First-principles data

RPA@r²SCAN gives NbC (space group F-43m) an energy difference ΔE vs. the rock salt (B1) structure of 673.7 meV per atom.

PET-MAD-S 1.6 (machine-learned potential) gives zinc(II) selenide (space group P63/mmc) an energy difference ΔE vs. the rock salt (B1) structure of 11.93 meV per atom.

r²SCAN gives BiTe (space group F-43m) an energy difference ΔE vs. the rock salt (B1) structure of 292.8 meV per atom.